Simulation summary

Ra₂P₂S₆ (space group P1̄, triclinic)
functional: G₀W₀@r2SCAN (with r2SCAN's spin-orbit coupling added)
theoretical G0W0+SOC direct band gap: 4.59 eV
lowest direct bandgap relative to the fundamental bandgap (one-shot GW with spin-orbit interaction): 0.10 eV

Li2Pt3B (space group P4332)
functional: r2SCAN
formation enthalpy: -0.60 eV/atom

Sr₁₉V₁₂O₄₉ (space group P3, trigonal), nonmagnetic calculation
functional: r2SCAN
average volume per atom: 16.5 Å^3/atom

Al₂UO₆ (space group C2/m, monoclinic)
functional: r2SCAN
average volume per atom: 10.7 Å^3/atom

Sr₂ZnBeF₈ (space group P2₁, monoclinic)
functional: r2SCAN
r2SCAN high-frequency relative permittivity: 2.13

ilmenite-type ZnTiO3 (space group R-3), gap: G0W0
functional: the Bethe-Salpeter equation (on r2SCAN's bands, from G0W0's gap)
theoretical first bright exciton energy (based on the G0W0 gap): 4.57 eV

ZrSnF₆ (space group R3̄, rhombohedral)
functional: r2SCAN
total (electronic + ionic) dielectric constant: 17.3

La₂SI (space group R3̄m, rhombohedral)
functional: PBEsol
electron-phonon-coupling-weighted log-average phonon energy: 10.4 meV
λL (clean limit): 61 nm
superconducting coherence length in the clean limit: 454 nm
superconducting gap anisotropy on the Fermi surface: 57 %
twice the first moment of the Eliashberg function α²F(ω): 103 meV²

BiO(IO3) (space group Pca21)
functional: HSE06
theoretical minimum direct band gap: 3.87 eV
theoretical band gap with SOC: 3.35 eV
measured: optical gap 3.2 eV (powder, indirect, hydrothermal 24 h, 30 nm crystallites, diffuse reflectance Tauc plot)

AlI2Br (space group C2/m), element: I
functional: r2SCAN+rVV10 with spin-orbit coupling
I EFG Vzz: 52.97 10²¹ V/m²
EFG asymmetry parameter η at I: 0.03
¹²⁷I quadrupolar coupling constant CQ: 881.1 MHz
highest ν_NQR(¹²⁷I): 264.3 MHz

BaSc₂Si₃O₁₀ (space group P2₁/m, monoclinic)
functional: r2SCAN
volumetric mass density: 3.93 g/cm³
energy above the lowest-energy combination of other phases: -7 meV/atom
energy of cohesion: 6.67 eV/atom

Mn₂BiSb (space group P6̄m2, hexagonal)
functional: a learned potential, harmonic, on a structure that the potential relaxed and DFT didn't
wavenumber of the lowest-lying q = 0 optical phonon computed with an ML potential (negative for an unstable mode): 92 cm-1
ML-potential frequency of the top Gamma-point phonon excluding the LO shift: 218 cm-1
lowest cell-doubling zone-boundary phonon frequency (MLIP, imaginary modes shown as negative): 43 cm-1
largest imaginary phonon frequency from a machine-learning potential (given as negative, 0 if none): 0 cm-1
MLIP maximum phonon frequency: 218 cm-1
average vibrational frequency calculated with a machine-learned force field: 122 cm-1

Rb₄Ta₃SbO₁₂ (space group R3̄m, rhombohedral)
functional: a symmetry test for piezoelectricity
maximum piezoelectric energy-harvesting FOM (e31,f)²/(ε_0ε_r): 0.0 GPa
hydrostatic piezoelectric coefficient dh: 0.0 pC/N
maximum shear piezoelectric coefficient: 0.0 pC/N
k²_max (thickness-shear mode): 0.0 %

BaPdBi (space group P6̄m2, hexagonal)
functional: r2SCAN
unscreened plasma frequency ωp from the r²SCAN functional: 4.02 eV
r2SCAN resistivity of a square wire of width 8 nm at 300 K: 44.2 uOhm cm
Ziman resistivity ρe-ph at T = 77 K (r²SCAN): 10.35 uOhm cm
temperature coefficient of the phonon-limited resistivity at 300 K in r2SCAN: 0.34 % per K
Drude relaxation time at 300 K (r2SCAN): 6.8 fs
ρ_max/ρ_min over crystal directions: 8.79

CaZnNCl (space group P3̄m1, trigonal)
functional: HSE06
theoretical minimum direct band gap: 2.59 eV
volumetric mass density: 3.49 g/cm³

Li₄BN₂Cl (space group R3̄m, rhombohedral)
functional: r2SCAN
volumetric mass density: 1.64 g/cm³